Calculated properties

When the interface between Hf5Si3 and Si(111), with Sb segregation is calculated with r²SCAN with HSE06 band edges (remark: this method failed its lab check), the n-type barrier height is 0.44 eV and the p-type barrier height is 0.68 eV.